Calculated properties

* film of Sb<sub>2</sub>TeSe<sub>2</sub>(0001) on hexagonal MoTe<sub>2</sub>(0001): r2SCAN+rVV10 interfacial work of separation 0.284 J m⁻², shortest film–substrate distance 3.81 Å
* Cu3Au(111) on HfSiO4(100) (zircon structure): r2SCAN+rVV10 (remark: this method failed a lab check: a work of adhesion's change between two substrates) interfacial work of separation 0.770 J m⁻², W<sub>adh</sub> (upper limit 2 × metal surface energy) 0.771 J m⁻², Young contact angle θ<sub>Y</sub> 122 degrees
* film of PrOCl(001) on Cu<sub>2</sub>CdSiTe<sub>4</sub>(001): r2SCAN+rVV10 interfacial work of separation 0.204 J m⁻², shortest film–substrate distance 3.20 Å, interfacial dipole shift -0.179 eV
* film of ScTe(10-10) on CaMg<sub>2</sub>Bi<sub>2</sub>(0001): r2SCAN+rVV10 (remark: this method failed a lab check: work of separation) interfacial work of separation 0.402 J m⁻²
* film of Pb(110) on PbO(100): r2SCAN+rVV10 (remark: this method failed a lab check: work of separation) interfacial work of separation 0.353 J m⁻²
* Fm-3m Pd(100) on R3c LiTaO3(11-20): r2SCAN+rVV10 (remark: this method failed a lab check: work of separation) interfacial work of separation 1.28 J m⁻²
* film of InPS<sub>4</sub>(100) on TiO<sub>2</sub>(100) [P4<sub>2</sub>/mnm]: r2SCAN+rVV10 interfacial work of separation 0.380 J m⁻², shortest film–substrate distance 2.14 Å, interfacial dipole shift -0.306 eV
* film of Ge<sub>2</sub>Sb<sub>2</sub>Te<sub>5</sub>(0001) on AgAlS<sub>2</sub>(110): r2SCAN+rVV10 interfacial work of separation 0.217 J m⁻², shortest film–substrate distance 2.85 Å, interfacial dipole shift -0.646 eV
* P63/mmc Nb4AlC3(0001) on Im-3m W(110): r2SCAN+rVV10 interfacial work of separation 5.26 J m⁻², shortest film–substrate distance 2.67 Å, contact potential -0.388 eV
* film of SiO<sub>2</sub>(001) [P4<sub>1</sub>2<sub>1</sub>2] on NaI(100): r2SCAN+rVV10 interfacial work of separation 0.0480 J m⁻², shortest film–substrate distance 2.14 Å, interfacial dipole shift 0.576 eV
* NbC(001) with a Mo(110) overlayer: r2SCAN+rVV10 interfacial work of separation 3.74 J m⁻², W<sub>adh</sub> (upper limit 2 × metal surface energy) 3.74 J m⁻², Young contact angle θ<sub>Y</sub> 83.8 degrees, interfacial separation 1.50 Å
* film of MgBe<sub>2</sub>N<sub>2</sub>(0001) on 4H SiC(10-10): r2SCAN+rVV10 interfacial work of separation 2.70 J m⁻², shortest film–substrate distance 1.66 Å, interfacial dipole shift -2.47 eV
* Fm-3m CsF(100) on P63/mmc WSe2(0001): r2SCAN+rVV10 interfacial work of separation 0.249 J m⁻², shortest film–substrate distance 3.77 Å, interfacial dipole shift -0.114 eV
* film of LaP(100) on InP(110), fit 2: r2SCAN+rVV10 interfacial work of separation 0.682 J m⁻², shortest film–substrate distance 2.22 Å, interfacial dipole shift -0.555 eV
* film of AgTaF<sub>6</sub>(001) on rhombohedral Al<sub>2</sub>O<sub>3</sub>(01-12): r2SCAN+rVV10 interfacial work of separation 1.04 J m⁻², shortest film–substrate distance 1.99 Å, interfacial dipole shift -1.43 eV
* film of Ag(100) on Li<sub>2</sub>AgSb(100): r2SCAN+rVV10 (remark: this method failed a lab check: work of separation) interfacial work of separation 1.43 J m⁻²
* film of Bi<sub>2</sub>In<sub>4</sub>S<sub>9</sub>(001) on TbNiSb(110): r2SCAN+rVV10 interfacial work of separation 1.42 J m⁻², shortest film–substrate distance 2.27 Å, interfacial dipole shift 1.08 eV
* film of Pd<sub>3</sub>B(010) on monoclinic HfZrO<sub>4</sub>(10-2) [ferroelectric hafnia (210)]: r2SCAN+rVV10 (remark: this method failed a lab check: work of separation) interfacial work of separation 1.40 J m⁻²
* film of FeCo(110) on Mo(110): r2SCAN+rVV10 interfacial work of separation 5.09 J m⁻², shortest film–substrate distance 2.55 Å, contact potential 0.506 eV
* film of KTaO<sub>3</sub>(100) on Cu<sub>2</sub>CdSnS<sub>4</sub>(001): r2SCAN+rVV10 interfacial work of separation 0.556 J m⁻², shortest film–substrate distance 1.98 Å, interfacial dipole shift -2.49 eV
* tetragonal zirconia-type HfO<sub>2</sub>(001) with a RuAl(110) overlayer: r2SCAN+rVV10 (remark: this method failed a lab check: a work of adhesion's change between two substrates) interfacial work of separation 1.52 J m⁻², W<sub>adh</sub> (upper limit 2 × metal surface energy) 1.52 J m⁻², Young contact angle θ<sub>Y</sub> 116 degrees
* film of Cu<sub>2</sub>CdGeTe<sub>4</sub>(001) on hexagonal MoTe<sub>2</sub>(0001): r2SCAN+rVV10 interfacial work of separation 0.328 J m⁻², shortest film–substrate distance 2.64 Å, interfacial dipole shift 0.361 eV
* film of ScCl<sub>3</sub>(0001) on GaSb(110): r2SCAN+rVV10 interfacial work of separation 0.155 J m⁻², shortest film–substrate distance 3.66 Å, interfacial dipole shift 0.00502 eV
* film of La<sub>2</sub>SiO<sub>5</sub>(100) on CaO(100): r2SCAN+rVV10 interfacial work of separation 0.777 J m⁻², shortest film–substrate distance 2.35 Å, interfacial dipole shift 0.182 eV